First-principles data

Compound  Space group  Case  Method  Remark  Hole effective mass (harmonic mean over directions) [m_0]
SnCdO2  P4mm  at 1.5 GPa  PBE+D3(BJ)  -  0.689
SnSiO4  I-4  on the lattice of GeSiO4  PBEsol  doubtful  3.163